Calculated properties

When Sb substituting for Ge in Pd7InGe2 (Fmmm) (1 in 6) is calculated with DFT-PBEsol, the density of electronic states g(E) within roughly 0.4 eV on either side of the Fermi level is 0.328 states/eV per atom. We ran DFT (r2SCAN) on P substituting for N (site 2 of 2) in CrWN2 (Cm) (1 in 16) and found that its density of electronic states g(E) within roughly 0.4 eV on either side of the Fermi level is 0.368 states/eV per atom, its spin polarisation in the vicinity of the Fermi level is 6.31 %, its total spin magnetic moment of the cell is 0.803 Bohr magnetons and its largest local spin magnetic moment μ_spin is 2.905 Bohr magnetons. We ran rVV10 on PtSeTe (P3m1) and found that its density of electronic states g(E) within roughly 0.4 eV on either side of the Fermi level is 0.389 states/eV per atom. We ran DFT-PBEsol on an O-on-N substitution (ON) (site 1 of 2) in Hf4SiN3 (P63/mmc) (1 in 18) (remark: doubtful: the k-mesh, or the interpolation on it, may be too coarse) and found that its density of electronic states g(E) within roughly 0.4 eV on either side of the Fermi level is 0.375 states/eV per atom. When a Ge-on-C substitution (GeC) (next to 1 Nb and 3 Ta) in Ta2NbSiC4 (P3m1) (1 in 16) is calculated with hybrid DFT (HSE06), the density of electronic states g(E) within roughly 0.4 eV on either side of the Fermi level is 0.301 states/eV per atom. When B1 CdTe is calculated with SCAN, the density of electronic states g(E) within roughly 0.4 eV on either side of the Fermi level is 0.473 states/eV per atom. When a Pb-on-Sb substitution (PbSb) (site 3 of 3) in Pt2SnSb3 (Pm) (4.17% Pb) is calculated with hybrid DFT (HSE06), the density of electronic states g(E) within roughly 0.4 eV on either side of the Fermi level is 0.216 states/eV per atom. We ran r2SCAN+SOC on Mg2Pt9Sb (P4/mmm) and found that its density of electronic states g(E) within roughly 0.4 eV on either side of the Fermi level is 0.587 states/eV per atom. We ran hybrid DFT (HSE06) on a Cd-on-Au substitution (CdAu) in AuZnGe (F-43m) (1 in 8) and found that its density of electronic states g(E) within roughly 0.4 eV on either side of the Fermi level is 0.246 states/eV per atom. When Re substituting for Mn in Mn3Pt (Pm-3m) (1 in 24) is calculated with MVS (remark: doubtful), the density of electronic states g(E) within roughly 0.4 eV on either side of the Fermi level is 0.764 states/eV per atom, the spin polarisation in the vicinity of the Fermi level is -19.31 % and the largest local spin magnetic moment μ_spin is 3.592 Bohr magnetons. When a neutral vacant Ir site (VIr) in Ru2IrSi3 (P4/mmm) (24-atom cell) is calculated with DFT (r2SCAN), the density of electronic states g(E) within roughly 0.4 eV on either side of the Fermi level is 0.231 states/eV per atom. We ran hybrid DFT (HSE06) on Ti7WSn2C4P2 (Cm) (close pair) and found that its density of electronic states g(E) within roughly 0.4 eV on either side of the Fermi level is 0.300 states/eV per atom. When Pb substituting for Ni in delta-Al3Ni2 (P-3m1) (1 in 12) is calculated with hybrid DFT (HSE06), the density of electronic states g(E) within roughly 0.4 eV on either side of the Fermi level is 0.172 states/eV per atom. We ran MS2 on Nb3Se2 (I4/mmm) and found that its density of electronic states g(E) within roughly 0.4 eV on either side of the Fermi level is 0.513 states/eV per atom. When a neutral N interstitial in Be12Au (I4/mmm) (52-atom cell) is calculated with DFT-PBEsol, the density of electronic states g(E) within roughly 0.4 eV on either side of the Fermi level is 0.201 states/eV per atom. When neutral H at an interstitial site (H_i) in Mg2Ir5CoB2 (P4/mbm) (40-atom cell) is calculated with N12, the density of electronic states g(E) within roughly 0.4 eV on either side of the Fermi level is 0.576 states/eV per atom, the spin polarisation in the vicinity of the Fermi level is -30.17 %, the total spin magnetic moment of the cell is 9.032 Bohr magnetons and the largest local spin magnetic moment μ_spin is 1.695 Bohr magnetons. We ran DFT (r2SCAN) on LaAu4ZnAl2 (R-3m) and found that its density of electronic states g(E) within roughly 0.4 eV on either side of the Fermi level is 0.378 states/eV per atom. We ran hybrid DFT (HSE06) on neutral H at an interstitial site (H_i) in MnPd7 (Fm-3m) (32-atom cell) (remark: not the ground state) and found that its density of electronic states g(E) within roughly 0.4 eV on either side of the Fermi level is 0.502 states/eV per atom, its spin polarisation in the vicinity of the Fermi level is -60.45 %, its total spin magnetic moment of the cell is 27.4 Bohr magnetons and its largest local spin magnetic moment μ_spin is 4.467 Bohr magnetons. We ran HISS+SOC on VZn3Ga3 (R-3m) and found that its density of electronic states g(E) within roughly 0.4 eV on either side of the Fermi level is 0.219 states/eV per atom. When Pt16Au2Ag9 (C2/m) (far pair) is calculated with DFT-PBEsol, the density of electronic states g(E) within roughly 0.4 eV on either side of the Fermi level is 0.931 states/eV per atom and the pair interaction energy E_int (negative values indicate attraction) is -0.016 eV. When P substituting for S (4-fold site) in Sc3S4 (Cmmm) (12.5% P) is calculated with DFT (r2SCAN), the density of electronic states g(E) within roughly 0.4 eV on either side of the Fermi level is 0.181 states/eV per atom. We ran HISS on a Mo-on-Sc substitution (MoSc) (next to 3 C) in Sc8C3O (R-3m) (1 in 16) and found that its density of electronic states g(E) within roughly 0.4 eV on either side of the Fermi level is 0.425 states/eV per atom. When Zr6BiSb (Pm-3) is calculated with DFT (r2SCAN), the density of electronic states g(E) within roughly 0.4 eV on either side of the Fermi level is 1.243 states/eV per atom. We ran DFT (r2SCAN) on a Nb-on-Sc substitution (NbSc) (next to 12 Al, 1 La and 3 Sc) in LaSc3Al8 (P3m1) (1 in 9) and found that its density of electronic states g(E) within roughly 0.4 eV on either side of the Fermi level is 0.505 states/eV per atom. We ran DFT-PBEsol on a neutral vacant Se site (VSe) (site 1 of 3) in La8P3Se5 (R-3m) (32-atom cell) and found that its density of electronic states g(E) within roughly 0.4 eV on either side of the Fermi level is 0.506 states/eV per atom. When a Cr-on-Co substitution (CrCo) in FeCo2InN (P2/m) (1 in 12) is calculated with DFT (r2SCAN), the density of electronic states g(E) within roughly 0.4 eV on either side of the Fermi level is 0.489 states/eV per atom, the spin polarisation in the vicinity of the Fermi level is -49.66 %, the total spin magnetic moment of the cell is 28.21 Bohr magnetons and the largest local spin magnetic moment μ_spin is 2.558 Bohr magnetons. When a neutral Sn-on-Te antisite defect (SnTe) (next to 1 Sn and 2 Zr) in ZrSnTe4 (Imma) (24-atom cell) is calculated with r2SCAN-L, the density of electronic states g(E) within roughly 0.4 eV on either side of the Fermi level is 0.397 states/eV per atom. We ran WC on a Pt-on-Rh substitution (PtRh) (site 2 of 3) in La2Rh4GaAs3 (C222) (1 in 12) and found that its density of electronic states g(E) within roughly 0.4 eV on either side of the Fermi level is 0.674 states/eV per atom. When In substituting for Zn in MgZnSn (Cmc21) (1 in 8) is calculated with DFT-PBEsol (remark: doubtful: it relaxed to a cell whose proportions differ from the given one's by over 8%), the density of electronic states g(E) within roughly 0.4 eV on either side of the Fermi level is 0.302 states/eV per atom. We ran hybrid DFT (HSE06) on a Ba-on-La substitution (BaLa) in La2Pt4Ga3Al (P-4m2) (1 in 8) and found that its density of electronic states g(E) within roughly 0.4 eV on either side of the Fermi level is 0.577 states/eV per atom. When TiRhPdGa (I-4m2) is calculated with HSE12s, the density of electronic states g(E) within roughly 0.4 eV on either side of the Fermi level is 0.224 states/eV per atom. When a neutral vacant As site (VAs) (8-fold site) in Sr2Ag4SbAs3 (P-4m2) (30-atom cell) is calculated with WC, the density of electronic states g(E) within roughly 0.4 eV on either side of the Fermi level is 0.242 states/eV per atom.